1. Ca2 Mg1 Pd4 Si3 in P-4m2, no. 115: DFT (r2SCAN) electrons per atom (filled shells, Pd 4d) 9.4, band centre from the Fermi level (filled shells, Pd 4d) -3.87 eV, electrons per atom (filled shells, Si 3p) 3.2, band centre from the Fermi level (filled shells, Si 3p) -3.19 eV
2. Ag1 Au2 Mg5 in Pbam, no. 55: DFT (r2SCAN) electrons per atom (filled shells, Ag 4d) 9.9, band centre from the Fermi level (filled shells, Ag 4d) -5.58 eV, electrons per atom (filled shells, Au 5d) 9.8, band centre from the Fermi level (filled shells, Au 5d) -5.02 eV
3. potassium nickel phosphate in Pna21, no. 33: r2SCAN+U electrons per atom (filled shells, O 2p) 5.1, band centre from the valence band top (filled shells, O 2p) -2.96 eV
4. La3AuN in P4/mbm: r2SCAN+rVV10 electrons per atom (filled shells, La 5d) 2.0, band centre from the Fermi level (filled shells, La 5d) -1.87 eV, electrons per atom (filled shells, La 4f) 0.2, band centre from the Fermi level (filled shells, La 4f) -2.18 eV, electrons per atom (filled shells, Au 5d) 9.5, band centre from the Fermi level (filled shells, Au 5d) -4.65 eV
5. Rb3CePu2O9 in Cm: r2SCAN+U electrons per atom (filled shells, Pu 6d) 1.6, band centre from the valence band top (filled shells, Pu 6d) -3.35 eV, electrons per atom (filled shells, Pu 5f) 4.8, band centre from the valence band top (filled shells, Pu 5f) -1.78 eV, electrons per atom (filled shells, O 2p) 4.6, band centre from the valence band top (filled shells, O 2p) -2.32 eV
6. ScPdPtCu in F-43m: DFT (r2SCAN) electrons per atom (filled shells, Sc 3d) 1.8, band centre from the Fermi level (filled shells, Sc 3d) -3.20 eV, electrons per atom (filled shells, Pd 4d) 9.4, band centre from the Fermi level (filled shells, Pd 4d) -3.39 eV, electrons per atom (filled shells, Pt 5d) 9.1, band centre from the Fermi level (filled shells, Pt 5d) -3.62 eV
7. Au3 Ca2 Sr2 in R-3m, no. 166: DFT (r2SCAN) electrons per atom (filled shells, Au 5d) 9.9, band centre from the Fermi level (filled shells, Au 5d) -4.77 eV
8. RuCu2Al3 in P4/mmm: DFT (r2SCAN) electrons per atom (filled shells, Ru 4d) 7.7, band centre from the Fermi level (filled shells, Ru 4d) -2.61 eV, electrons per atom (filled shells, Cu 3d) 9.7, band centre from the Fermi level (filled shells, Cu 3d) -4.10 eV, electrons per atom (filled shells, Al 3p) 2.3, band centre from the Fermi level (filled shells, Al 3p) -4.36 eV
9. C8H8Ag2CoN6O11 in P-1, no. 2: r2SCAN+rVV10 electrons per atom (filled shells, Ag 4d) 9.8, band centre from the valence band top (filled shells, Ag 4d) -1.96 eV, electrons per atom (filled shells, Co 3d) 7.2, band centre from the valence band top (filled shells, Co 3d) -1.74 eV, electrons per atom (filled shells, C 2p) 2.0, band centre from the valence band top (filled shells, C 2p) -6.55 eV
10. CrSO4·5H2O in P-1, no. 2: r2SCAN+U+rVV10 electrons per atom (filled shells, Cr 3d) 4.4, band centre from the valence band top (filled shells, Cr 3d) -1.77 eV, electrons per atom (filled shells, H 1s) 0.3, band centre from the valence band top (filled shells, H 1s) -9.87 eV, electrons per atom (filled shells, S 3p) 1.2, band centre from the valence band top (filled shells, S 3p) -8.83 eV
11. Au4 Ba2 Mg1 Si3 in P-4m2, no. 115: DFT (r2SCAN) electrons per atom (filled shells, Ba 5p) 6.0, band centre from the Fermi level (filled shells, Ba 5p) -13.37 eV, electrons per atom (filled shells, Au 5d) 9.6, band centre from the Fermi level (filled shells, Au 5d) -5.18 eV, electrons per atom (filled shells, Si 3p) 3.4, band centre from the Fermi level (filled shells, Si 3p) -2.99 eV
12. As1 Ir1 S1 in Pca21, no. 29: DFT (r2SCAN) electrons per atom (filled shells, S 3p) 4.4, band centre from the valence band top (filled shells, S 3p) -4.18 eV
13. Fe1 Rh4 Ru1 in Pmmm, no. 47: DFT (r2SCAN) electrons per atom (filled shells, Fe 3d) 6.5, band centre from the Fermi level (filled shells, Fe 3d) -3.56 eV, electrons per atom (filled shells, Ru 4d) 7.1, band centre from the Fermi level (filled shells, Ru 4d) -3.08 eV, electrons per atom (filled shells, Rh 4d) 8.2, band centre from the Fermi level (filled shells, Rh 4d) -3.08 eV
14. Ba1 Cs1 O4 P1 in Pnma, no. 62: DFT (r2SCAN) electrons per atom (filled shells, O 2p) 5.2, band centre from the valence band top (filled shells, O 2p) -1.97 eV
15. Ga2 Hg1 Se3 Te1 in P1, no. 1: r2SCAN+rVV10 electrons per atom (filled shells, Hg 5d) 10, band centre from the valence band top (filled shells, Hg 5d) -6.58 eV, electrons per atom (filled shells, Ga 4s) 1.1, band centre from the valence band top (filled shells, Ga 4s) -7.09 eV, electrons per atom (filled shells, Ga 4p) 1.8, electrons per atom (filled shells, Te 5s) 1.7
16. Ag1 Au3 Ga4 Sr2 in P-4m2, no. 115: DFT (r2SCAN) electrons per atom (filled shells, Ga 4p) 2.5, band centre from the Fermi level (filled shells, Ga 4p) -2.83 eV
17. Rb2MnSiTe4 in I-42m: r2SCAN+rVV10 electrons per atom (filled shells, Rb 4p) 6.0, band centre from the valence band top (filled shells, Rb 4p) -11.17 eV, electrons per atom (filled shells, Mn 3d) 5.4, band centre from the valence band top (filled shells, Mn 3d) -2.85 eV, electrons per atom (filled shells, Si 3p) 2.5, electrons per atom (filled shells, Te 5s) 1.8
18. YAgInSn in Pmmm: DFT (r2SCAN) electrons per atom (filled shells, In 5p) 2.1, band centre from the Fermi level (filled shells, In 5p) -3.06 eV, electrons per atom (filled shells, Sn 5s) 1.4, band centre from the Fermi level (filled shells, Sn 5s) -7.50 eV, electrons per atom (filled shells, Sn 5p) 2.8, band centre from the Fermi level (filled shells, Sn 5p) -2.85 eV
19. Ba1 In6 O12 Sr2 in P-6, no. 174: DFT (r2SCAN) electrons per atom (filled shells, Ba 5p) 5.9, band centre from the valence band top (filled shells, Ba 5p) -11.13 eV, electrons per atom (filled shells, In 5s) 0.6, band centre from the valence band top (filled shells, In 5s) -4.26 eV, electrons per atom (filled shells, In 5p) 0.8, band centre from the valence band top (filled shells, In 5p) -2.42 eV
20. Am1 Fr3 O6 Sb2 in P-3m1, no. 164: DFT (r2SCAN) electrons per atom (filled shells, Sb 5p) 1.8, band centre from the valence band top (filled shells, Sb 5p) -4.29 eV, electrons per atom (filled shells, O 2p) 5.0, band centre from the valence band top (filled shells, O 2p) -3.36 eV
21. C4H10Al3FNO13P3 in P-1, no. 2: r2SCAN+rVV10 electrons per atom (filled shells, N 2p) 3.6, band centre from the valence band top (filled shells, N 2p) -7.16 eV, electrons per atom (filled shells, H 1s) 0.6, band centre from the valence band top (filled shells, H 1s) -5.27 eV, electrons per atom (filled shells, Al 3p) 0.7, band centre from the valence band top (filled shells, Al 3p) -5.35 eV
22. Cu4 Nb4 Si4 Ta1 in I4/m, no. 87: DFT (r2SCAN) electrons per atom (filled shells, Ta 5d) 4.0, band centre from the Fermi level (filled shells, Ta 5d) -2.43 eV, electrons per atom (filled shells, Nb 4d) 4.5, band centre from the Fermi level (filled shells, Nb 4d) -2.52 eV, electrons per atom (filled shells, Cu 3d) 9.7, band centre from the Fermi level (filled shells, Cu 3d) -3.80 eV
23. In1 La1 Pd1 in Pnma, no. 62: DFT (r2SCAN) electrons per atom (filled shells, La 5d) 2.1, band centre from the Fermi level (filled shells, La 5d) -2.43 eV, electrons per atom (filled shells, La 4f) 0.2, band centre from the Fermi level (filled shells, La 4f) -1.93 eV, electrons per atom (filled shells, Pd 4d) 9.2, band centre from the Fermi level (filled shells, Pd 4d) -3.49 eV
24. Sc4AgZn2Ga in R-3m: DFT (r2SCAN) electrons per atom (filled shells, Sc 3d) 2.0, band centre from the Fermi level (filled shells, Sc 3d) -1.70 eV, electrons per atom (filled shells, Ag 4d) 9.7, band centre from the Fermi level (filled shells, Ag 4d) -5.39 eV, electrons per atom (filled shells, Zn 3d) 9.9, band centre from the Fermi level (filled shells, Zn 3d) -7.32 eV